First-principles data

| Formula | Space group | Case | observed | Functional | Remark | Energy of formation [eV/atom] |
|---|---|---|---|---|---|---|
| monoclinic K₂NaGaI₄ | No. 10 | - | - | DFT (PBEsol) | - | -1.26 |
| monoclinic BaCuCrS₃ | No. 11 | - | - | SevenNet-0 (machine-learned potential) | - | -1.06 |
| monoclinic MgCu₂SiSe₃Te | No. 8 | - | - | optPBE-vdW | doubtful: it includes the strain energy of another functional's geometry | -0.46 |
| monoclinic Mg₂ZnHg₇S₆Se₄ | No. 5 | - | - | PET-OMat-S (machine-learned potential) | - | -0.42 |
| monoclinic Zr₂TaTe₆ | No. 12 | - | - | SCAN+rVV10 | doubtful: it includes the strain energy of another functional's geometry | -0.71 |
| ScInZnSe3 | P21/m | - | - | TPSS | doubtful: it includes the strain energy of another functional's geometry | -1.01 |
| Ni6Cu3Sn2Sb | P-3m1 | - | - | optPBE-vdW | doubtful: it includes the strain energy of another functional's geometry | -0.08 |
| rhombohedral BaZn₂Al | No. 160 | - | - | DFT (r2SCAN) | - | -0.21 |
| tetragonal NaMg₂InSe₄ | No. 121 | - | - | PET-MAD-S 1.6 (machine-learned potential) | - | -1.22 |
| trigonal Pt₇Au₂ | No. 162 | - | - | PET-OMAD-S (machine-learned potential) | - | 0.05 |
| monoclinic Ta₂Mo | No. 12 | - | - | hybrid DFT (HSE06) | doubtful: it includes the strain energy of another functional's geometry | -0.16 |
| V2CrRh5 | Amm2 | - | - | r2SCAN+rVV10 | not the ground state | -0.34 |
| tetragonal Ta₃Ni₂ | No. 139 | - | - | OFR2 | doubtful: it includes the strain energy of another functional's geometry | -0.17 |
| SrGa2B2O7 | R32 | - | - | optB86b-vdW | doubtful: it includes the strain energy of another functional's geometry | -2.48 |
| hexagonal Mg₃CuAl₃Ge₂ | No. 189 | - | - | PBEsol+D3(BJ) | - | -0.21 |
| monoclinic Zr₂Pt₂Ga | No. 15 | - | - | DFT (LDA) | doubtful: it includes the strain energy of another functional's geometry | -0.96 |
| Ba8Ga3FeSe4 | Cm | - | - | DFT (PBEsol) | - | -1.04 |
| rhombohedral Bi₂Se₂Te | No. 160 | - | Bi2Se2Te (R-3m): formation enthalpy -128 kJ/mol | r2SCAN+D3(BJ) | - | -0.39 |
| Au2AgIn | I-4m2 | - | - | DFT (LDA) | doubtful: it includes the strain energy of another functional's geometry | -0.15 |
| triclinic In₆CPN | No. 2 | - | - | DFT (PBEsol) | - | 0.36 |
| tetragonal Nb₄Pt₅ | No. 139 | - | - | vdW-DF3-opt1 | doubtful: it includes the strain energy of another functional's geometry | -0.50 |
| GeSi8C | Cm | - | - | DFT (PBEsol) | - | 0.11 |
| rhombohedral MgSc₄PdCu₂ | No. 166 | - | - | hybrid DFT (HSE06) | doubtful: it includes the strain energy of another functional's geometry | -0.39 |
| trigonal ZnIn₂Se₄ | No. 156 | - | - | r2SCAN+D3(BJ) | - | -0.68 |
| cubic ScTaCr₄ | No. 216 | - | - | DFT (PBEsol) | - | -0.03 |
| triclinic AgAu₅In₄Sb₄ | No. 2 | - | - | DFT (PBEsol) | - | -0.13 |
| monoclinic RuCo₂Ni₃Al₆ | No. 10 | - | - | hybrid DFT (HSE06) | doubtful | -0.71 |
| orthorhombic Mn₅Ga₆ | No. 71 | - | - | hybrid DFT (HSE06) | doubtful: it includes the strain energy of another functional's geometry | -0.03 |
| orthorhombic MgHg₂Hf₃Ti₃Ag₃ | No. 35 | - | - | DFT (PBEsol) | - | -0.13 |
| tetragonal PtSe | No. 84 | - | - | DFT (LDA) | doubtful: it includes the strain energy of another functional's geometry | -0.26 |
| WMo2Cr | P4/mmm | - | - | MS-PBEl | doubtful: it includes the strain energy of another functional's geometry | 0.08 |
| tetragonal Hf₃Se₂ | No. 139 | sheet, number of layers: 1 | - | rVV10 | - | -0.78 |